Compound & Space group & System & Functional & Remark & Result \\
\hline
Zr$_{4}$C$_{3}$ & C2/m & - & DFT (r2SCAN) & - & maximum phonon energy 76 meV \\
In2Te5 & I4/m & electrons & r2SCAN with spin–orbit coupling & The undoped crystal's own electrons and holes change the coefficient by 10 μV/K or more up to 10¹⁸ per cm³ at 900 K, and the second set's often at heavier doping and lower temperature too. Those values hang on the gap, and on giving electrons and holes the same relaxation time. r2SCAN usually makes a gap too narrow. HSE06 gives these bands a gap of 1.45 eV & thermoelectric power at room temperature and a carrier density of 1e+18 cm⁻³ -480 μV/K; thermoelectric power at room temperature and a carrier density of 1e+19 cm⁻³ -289 μV/K; thermoelectric power at room temperature and a carrier density of 1e+20 cm⁻³ -137 μV/K; thermoelectric power at room temperature and a carrier density of 1e+21 cm⁻³ -51 μV/K \\
BeNa$_{2}$SiO$_{4}$ & P2$_{1}$/c & - & DFT (r2SCAN) & - & ε(0) 6.5 \\
Tb3ONSe2 & C2/m & - & DFT (r2SCAN) & - & largest ω$_{LO}$ among the polar modes 672 cm⁻¹ \\
Pd2In & Pnma & - & DFT (r2SCAN) & - & mean force-constant self-term for Pd 102 N/m; mean force-constant self-term for In 130 N/m \\
MoGdO$_{4}$Cl & C2/m & - & DFT (r2SCAN) & - & net magnetization 0.00 Bohr magnetons per atom \\
CaSb$_{2}$F$_{8}$ & C2/m & - & r2SCAN+rVV10 & - & Sb–F nearest-neighbor distance 1.97 Å; Ca–F nearest-neighbor distance 2.24 Å \\
Ca$_{3}$NF$_{3}$ & Pm$\bar{3}$m & - & DFT (r2SCAN) & - & high-frequency dielectric constant ε$_{∞}$ 3.14; phonon contribution to the static permittivity 7.51; optical refractive index 1.77; birefringence δ 0.000; reflectivity below the band gap 0.077; high-frequency polarizability α$_{∞}$ 10.9 Å³ per formula unit \\
elpasolite LaNaCs$_{2}$Br$_{6}$ & - & - & r2SCAN+rVV10 & has imaginary modes; without LO-TO splitting & highest-frequency Γ mode without LO–TO splitting 193 cm⁻¹ \\
Cu2CdGeTe4 & I-42m & - & HSE06 with spin–orbit coupling & - & a-axis electrical conductivity per relaxation time σ/τ of the undoped material at room temperature 0.00012 ×10¹⁸ per Ω m s; a-axis electrical conductivity per relaxation time σ/τ of the undoped material at 600 K 0.038 ×10¹⁸ per Ω m s; a-axis electrical conductivity per relaxation time σ/τ of the undoped material at 900 K 0.34 ×10¹⁸ per Ω m s; σ$_{c}$/τ (undoped, 300 K) 0.00012 ×10¹⁸ per Ω m s; σ$_{c}$/τ (undoped, 600 K) 0.038 ×10¹⁸ per Ω m s; σ$_{c}$/τ (undoped, 900 K) 0.32 ×10¹⁸ per Ω m s \\
FeB$_{2}$ & Pnma & temp. 300 K & DFT (r2SCAN) & - & κ$_{ph}$ 53 W m-1 K-1; κ$_{lat}$ without phonon-isotope scattering 56 W m-1 K-1; lattice thermal conductivity at a grain size of 100 nm 27 W m-1 K-1; thermal diffusivity α (lattice only) 14 mm²/s; isochoric heat capacity Cv 3.72 MJ/(m³ K); heat-capacity-weighted mean anharmonic linewidth relative to frequency (%) 0.41 \\
BaBiSbO6 & P-31c & - & DFT (r2SCAN) & - & vibrational free energy at 50 K 62 meV per atom; vibrational free energy at 100 K 59 meV per atom; vibrational free energy at 200 K 47 meV per atom; vibrational free energy at 298 K 28 meV per atom; vibrational free energy at 600 K -69 meV per atom; vibrational free energy at 1000 K -253 meV per atom \\